First-principles data

a-SiO2 (4.1 F/nm²), etch step (*O)SiF3 + CF4(g) → *OCF3 + SiF4(g) (CF4 breaking the last Si-O back bond; once the site has reacted with 1 HF), surface Si with pre-reaction bonds to F of 1.56, 1.57 and 1.57 Å and to O of 1.61 Å, of which the 1.61 Å one breaks, lateral cell area 1.45 nm² / HSE06-D3(BJ)//r2SCAN+rVV10 (remark: r2SCAN+rVV10 missed its lab check on barriers; one patch of a glass that a learned potential made; one site of one small amorphous model; the surface is metastable, as it has a lower form) / ΔE‡ relative to the adsorbed reactants 3.31 eV / transition-state energy relative to the separated reactants 3.21 eV / E_a,rev (from adsorbed products) 3.37 eV / effective barrier (largest energy rise from an earlier to a later state along the pathway, including desorption) 3.31 eV
hydrogen-passivated Si(100)-2×1 surface with one hydrogen atom on each dimer atom, etch step (*Si)2(*SiH)SiF + HF(g) + H2O(g) → (*Si)(*SiH)SiF2 + *SiH + H2O(g) (HF breaking the Si-Si back bond, with H2O as the proton's relay; biaxially strained by -2%), cell area 1.14 nm² / HSE06-D3(BJ)//r2SCAN+rVV10 with a ωB97M-V cluster correction (remark: r2SCAN+rVV10 missed its lab check on barriers; a higher saddle may lie on the way; the saddle covers only a later part of the step) / ΔE‡ relative to the adsorbed reactants 1.47 eV / transition-state energy relative to the separated reactants 0.68 eV